Computed values

With LDA, we obtain for the (001) surface of BaSnF6 [Fm-3m] (13.6 Å film) an ionisation energy of 8.98 eV.

Calculations on the (110) cubic Na₂LiRhH₆ surface [Fm3̄m] (7.6-Å-thick slab) with LDA yield a theoretical minimum vertical band gap of 2.636 eV.

Calculations on the (101) surface of NbAu4 [I4/mmm] (8.6 Å film) with SOGGA yield a DOS within ~0.2 eV of EF of 0.532 states/eV per atom.

Calculations on the (101) tetragonal Ta₅RhPt₄ surface [P4/mmm] (11.1-Å-thick slab) with r²SCAN+SOC yield a work function Φ of 4.59 eV.

Calculations on a 2D form of monoclinic Mo₅Se₉Te [Cm] (2-layer stack) with MACE-MPA-0+D3(BJ) (machine-learned potential) yield a cleavage energy Ecl of 0.52 J m-2.

With WC, we obtain for the (112̄0) hexagonal Ba₃Ca surface [P6̄m2] (4.2-Å-thick slab) (remark: doubtful: it includes the strain energy of another functional's geometry) a specific surface energy of 0.42 J m-2.

With GGA-PBEsol, we obtain for substitutional bismuth on the tellurium site (Bi_Te) in tetragonal Pb₄Se₃Te [P4/mmm] (on 1 of 4 sublattice sites) a substitution energy E_sub of 1.46 eV.

Calculations on the (110) surface of MgRu2Al3 [P4/mmm] (8.7 Å film) with r²SCAN yield a specific surface energy of 1.83 J m-2.

With optB88-vdW, we obtain for the (010) monoclinic Cu₂HfS₃ surface [P2₁/m] (7.3-Å-thick slab) (remark: doubtful: it includes the strain energy of another functional's geometry) a specific surface energy of 0.63 J m-2.

Calculations on Pd2AgSn2 [P-3m1] with PBEsol+DMFT yield a long-time d-shell moment in the paramagnet (maximum over sites) of 0.015 μ_B, a largest instantaneous d-shell moment m_inst of 0.672 μ_B and a quasiparticle mass renormalisation of 1.009.

Calculations on a neutral manganese vacancy (V_Mn) in tetragonal MnNi₂Zn [P4/mmm] (cell size N_atoms = 32) with r²SCAN+rVV10 yield a DOS within ~0.4 eV of EF of 0.386 states/eV per atom, a spin polarization near the Fermi level of -2.31 %, a net μ_spin per cell of 34.05 μ_B and a largest atomic spin magnetic moment of 3.805 μ_B.

With GGA-PBEsol, we obtain for the (001) monoclinic Ca₂LaSbO₆ surface [P2₁/c] (12.3-Å-thick slab) (remark: doubtful: the cells may differ in a second way, such as a distortion that only some of them made, so their differences needn't come from the stated change) an ionisation energy of 4.33 eV.